According to PBEsol, Li2In2S3Se (C2, no. 5) (remark: without LO-TO splitting) has a highest-frequency Γ mode without LO–TO splitting of 375 cm^-1.
According to LDA, SnPb4Se4Te (R3m, no. 160) has a G_Hill of 33.61 GPa, an isotropic Young's modulus in the Voigt–Reuss–Hill (VRH) scheme of 84.05 GPa, an elastic stiffness constant C11 of 99.83 GPa, an elastic stiffness constant C12 of 27.12 GPa, an elastic stiffness constant C13 of 42.65 GPa and an elastic stiffness constant C33 of 80.59 GPa.
According to r2SCAN, Sc2C (R-3m) (remark: without LO-TO splitting) has a highest-frequency Γ mode without LO–TO splitting of 476 cm^-1.
At the r2SCAN level, CaMg2Au2 (I4/mmm, no. 139) shows a lowest Γ-point phonon frequency excluding acoustic modes (imaginary reported as negative) of 68.74 cm^-1.